Simulation summary

According to rev-vdW-DF2, Ti diffusion in the Cu bulk (remark: the same calculation in r2SCAN missed its lab check) has a diffusion barrier of the Ti_CuV_Cu pair of 0.68 eV.